DFT results

CsFe2As2 (I4/mmm) was studied in PET-OMat-S (machine-learned potential), where its G_VRH equals 20.95 GPa, its E_Hill equals 51.65 GPa, its single-crystal elastic constant C11 equals 58.28 GPa, its single-crystal elastic constant C12 equals 6.23 GPa, its single-crystal elastic constant C13 equals 28.32 GPa and its single-crystal elastic constant C33 equals 51.76 GPa. AlTeF (P-1) was studied in r2SCAN+D3(BJ), where its G_VRH equals 14.44 GPa, its E_Hill equals 35.86 GPa and its Poisson's ratio (Hill) equals 0.241. Within MACE-MPA-0 (machine-learned potential), YTiNO2 (I212121) is found to have a G_VRH of 84.54 GPa, an E_Hill of 220.7 GPa, a Poisson's ratio (Hill) of 0.305, a longitudinal acoustic velocity (polycrystalline average) of 7.679 km/s, a speed of sound (shear waves, polycrystal) of 4.066 km/s and a θD^el of 593.1 K. MoPt12 (Im-3) was studied in EAM (force field), where its G_VRH equals 48.96 GPa, its E_Hill equals 136.9 GPa, its single-crystal elastic constant C11 equals 307.1 GPa, its single-crystal elastic constant C12 equals 182.3 GPa, its single-crystal elastic constant C44 equals 41.61 GPa and its Poisson's ratio (Hill) equals 0.398. Ir6Pt (C2/m) was studied in MACE-MPA-0 (machine-learned potential), where its G_VRH equals 194.3 GPa, its E_Hill equals 502.4 GPa, its Poisson's ratio (Hill) equals 0.293, its longitudinal acoustic velocity (polycrystalline average) equals 5.476 km/s, its speed of sound (shear waves, polycrystal) equals 2.964 km/s and its θD^el equals 404.2 K. Sc4Rh3Cu (P4/mmm) was studied in MACE-MPA-0 (machine-learned potential), where its G_VRH equals 49.53 GPa, its E_Hill equals 130.2 GPa, its single-crystal elastic constant C11 equals 183.4 GPa, its single-crystal elastic constant C12 equals 83.71 GPa, its single-crystal elastic constant C13 equals 82.39 GPa and its single-crystal elastic constant C33 equals 185.9 GPa. Within DFT (r2SCAN), ScInCr2O8 (P-3m1) is found to have a G_VRH of 20.68 GPa, an E_Hill of 52.51 GPa, a single-crystal elastic constant C11 of 99.61 GPa, a single-crystal elastic constant C12 of 47.20 GPa and a single-crystal elastic constant C13 of 17.39 GPa. ordered Sn0.125Ge0.875 (P-4m2) was studied in GFN1-xTB (tight binding), where its G_VRH equals 30.06 GPa, its E_Hill equals 78.70 GPa, its single-crystal elastic constant C11 equals 110.4 GPa, its single-crystal elastic constant C12 equals 41.61 GPa, its single-crystal elastic constant C13 equals 53.64 GPa and its single-crystal elastic constant C33 equals 99.89 GPa.